Relaxed structures from a DFT study of an ordered monolayer of the silanetriol C11H26O4Si (O-H* + R-Si(OH)3 → O-Si(OH)2R* + H2O, R = 11-hydroxyundecyl) on 4H-SiC(0001), with one OH on each top Si atom

They can include metastable forms, forms that only their symmetry keeps from distorting, and reference structures, such as a clean host or a free molecule. Many lattices were held, and may come from another functional. Learned potentials proposed many of the starting structures, and made any amorphous part.

A slab (50 C, 62 H, 13 O and 30 Si atoms), relaxed in rev-vdW-DF2 with the first 21 atoms held:
155
Lattice="-7.9889 -7.6873 0 2.663 -4.6124 0 0 0 48" pbc="T T F"
H -5.326 -9.224 1
H -2.663 -7.687 1
H -5.326 -6.15 1
H 0 -6.149 1
H -2.663 -4.612 1
H 0 -3.075 1
H 0 0 1
C -5.326 -9.225 2.098
C -2.663 -7.687 2.098
C -5.326 -6.15 2.098
C 0 -6.15 2.098
C -2.663 -4.612 2.098
C 0 -3.075 2.098
C 0 0 2.098
Si -4.438 -10.762 2.729
Si -4.438 -7.687 2.729
Si -1.775 -6.15 2.729
Si -4.438 -4.612 2.729
Si 0.888 -4.612 2.729
Si -1.775 -3.075 2.729
Si 0.888 -1.538 2.729
C -4.437 -10.762 4.626
C -4.437 -7.686 4.625
C -1.776 -6.15 4.624
C -4.44 -4.612 4.629
C 0.888 -4.613 4.625
C -1.776 -3.076 4.624
C 0.887 -1.538 4.622
Si -5.327 -9.222 5.254
Si -7.987 -7.688 5.258
Si -2.662 -7.684 5.263
Si -5.325 -6.151 5.265
Si -0.001 -6.151 5.258
Si -2.664 -4.614 5.261
Si -0.001 -3.076 5.256
C -5.328 -9.221 7.14
C -0.002 -6.153 7.147
C 0 -3.076 7.144
C 0.001 0 7.15
C -2.661 -7.682 7.157
C -5.326 -6.153 7.164
C -2.662 -4.615 7.152
Si -6.211 -10.756 7.777
Si -3.557 -9.219 7.781
Si -6.216 -7.696 7.8
Si -0.882 -7.692 7.797
Si -3.547 -6.144 7.807
Si -0.887 -4.615 7.789
Si -0.891 -1.539 7.782
C -6.207 -10.747 9.668
C -3.561 -9.214 9.666
C -6.219 -7.697 9.723
C -0.876 -7.696 9.696
C -3.544 -6.14 9.728
C -0.879 -4.612 9.682
C -0.892 -1.535 9.677
Si -5.316 -9.229 10.339
Si -2.647 -7.694 10.297
Si 0.004 -6.152 10.313
Si -5.333 -6.133 10.275
Si 2.641 -4.604 10.288
Si 0.01 -3.064 10.272
Si -2.631 -4.602 10.359
O -2.503 -7.713 11.939
O -5.421 -6.059 11.942
O 0.207 -3.044 11.925
O -5.164 -9.305 12
O 0.162 -6.171 11.959
O -2.467 -4.581 11.993
O 2.552 -4.504 11.956
H -3.654 -10.339 12.201
H 1.697 -4.09 12.249
H -3.295 -7.608 12.548
H -0.627 -6.281 12.543
H -0.538 -2.726 12.474
H -1.923 -8.861 13.267
H -7.416 -8.3 13.253
H -4.754 -6.742 13.34
Si -5.309 -8.912 13.634
Si -2.487 -4.613 13.654
O -4.351 -7.542 13.773
O -6.873 -8.669 14.004
H -1.629 -2.314 13.957
O -4.085 -4.558 14.061
O -1.774 -6.016 14.17
H -2.345 -6.797 14.317
H -0.447 -3.514 14.523
C -1.525 -3.267 14.504
H -5.031 -11.116 14.704
H -3.506 -10.217 14.73
C -4.598 -10.114 14.857
H 0.922 -5.512 15.719
C -2.029 -3.015 15.944
H -4.142 -7.642 15.972
H -0.47 -7.611 15.954
C -4.898 -9.647 16.31
H -5.981 -9.45 16.411
C -1.518 -1.677 16.477
H -1.719 -3.845 16.608
H -0.414 -1.702 16.562
C -4.119 -8.405 16.765
H -3.052 -8.666 16.904
H -4.678 -10.487 16.994
H 0.82 -3.766 17.381
H -4.095 -5.764 17.453
H -0.578 -5.849 17.706
C 0.527 -5.857 17.805
H -5.771 -7.606 17.894
C -4.681 -7.762 18.032
C 1.013 -4.469 18.215
C -4.03 -6.414 18.349
H 2.114 -4.493 18.336
H -2.949 -6.558 18.542
H -1.902 -1.981 18.598
H -4.58 -8.443 18.899
H -1.451 -8.302 18.961
H 0.758 -1.848 18.952
H -5.753 -5.565 19.336
H -0.716 -3.855 19.362
C -4.672 -5.7 19.537
C 0.384 -3.905 19.486
C 0.928 -2.517 19.818
H -5.96 -10.269 19.933
C -4.045 -4.343 19.853
H -2.962 -4.475 20.046
H 0.566 -4.593 20.334
H -4.611 -6.349 20.433
H -7.198 -7.541 20.451
H -1.473 -6.249 20.48
H -3.112 -8.134 20.856
H -0.768 -1.786 20.945
C -2.029 -8.26 21.051
C 0.33 -1.872 21.067
C -7.069 -8.178 21.346
C -1.417 -6.898 21.374
H -5.977 -8.276 21.496
H -0.34 -7.028 21.596
H -4.472 -10.124 21.866
H -1.947 -8.908 21.943
H -1.507 -4.225 21.939
H 0.497 -2.521 21.947
H -3.178 -6.08 22.339
H 1.874 -4.29 22.404
C -7.689 -7.484 22.558
C -2.102 -6.21 22.556
C -4.42 -10.725 22.797
C -1.506 -4.847 22.857
H -6.012 -6.212 23.068
H -0.453 -4.954 23.187
H -7.555 -8.107 23.461
H -2.027 -6.848 23.456
O -5.151 -10.076 23.853
O -2.297 -4.22 23.884
H -4.691 -9.248 24.083
H -1.855 -3.393 24.152
